Formula & Symmetry & Case & Method & net magnetic moment μ [μ_B/atom] \\
\hline
Co₆NiPd & Pm, no. 6 & Pm order with 67% unlike pairs & DFT (PBEsol) & 1.37 \\